First-principles data

[transition-state theory on r2SCAN+rVV10] GeSe₂ (amorphous), one CO2 molecule, at the limiting aperture of a single model cell, centered 2.42 Å from the closest atom of the undeformed glass, with a nearest contact of 2.83 Å from diffusant O to network Se (remark: not checked against measurements; a learned potential made the glass; uncertain by an order of magnitude or more; a real film may be far more permeable): common logarithm of that cell's permeation coefficient in mol/(m s Pa) for a dilute gas at 200 °C = -23.3, common logarithm of that cell's permeation coefficient in mol/(m s Pa) for a dilute gas at 400 °C = -20.8
[transition-state theory on r2SCAN+rVV10] Ta₂O₅ (amorphous), one Kr atom (remark: not checked against measurements; a learned potential made the glass; uncertain by an order of magnitude or more; a real film may be far more permeable; in some cells one of the path's saddles is unconfirmed, so the barrier may be too low, or the energy may include a settling of the glass): log₁₀[P/(mol m⁻¹ s⁻¹ Pa⁻¹)] for the dilute gas at 25 °C, 5-cell median = -77.4, log₁₀[P/(mol m⁻¹ s⁻¹ Pa⁻¹)] for the dilute gas at 200 °C, 5-cell median = -54.2, log₁₀[P/(mol m⁻¹ s⁻¹ Pa⁻¹)] for the dilute gas at 400 °C, 5-cell median = -42.4
[transition-state theory on rev-vdW-DF2 on r2SCAN+rVV10 geometries] amorphous SiO_x network with stoichiometry x = 1.5 (represented by Si₄₄O₆₆), one HF molecule (remark: not checked against measurements; the glass is a bond-switching model; may hold only below about 10^2 Pa; uncertain by an order of magnitude or more; a real film may be far more permeable; in some cells a lower path may be missing): log₁₀[P/(mol m⁻¹ s⁻¹ Pa⁻¹)] for the dilute gas at 25 °C, 5-cell median = -19.7
[transition-state theory on rev-vdW-DF2 on r2SCAN+rVV10 geometries] borosilicate glass with four B to 15 Si (modelled as Si30B8O72), one triplet O2 molecule (remark: not checked against measurements; the glass is a bond-switching model; the search can miss sites where the gas takes an electron or reacts; uncertain by an order of magnitude or more; a real film may be far more permeable): log₁₀[P/(mol m⁻¹ s⁻¹ Pa⁻¹)] for the dilute gas at 25 °C, 5-cell median = -26.5, log₁₀[P/(mol m⁻¹ s⁻¹ Pa⁻¹)] for the dilute gas at 200 °C, 5-cell median = -22.1, log₁₀[P/(mol m⁻¹ s⁻¹ Pa⁻¹)] for the dilute gas at 400 °C, 5-cell median = -19.8, log₁₀[P/(mol m⁻¹ s⁻¹ Pa⁻¹)] for the dilute gas at 900 °C, 5-cell median = -17.5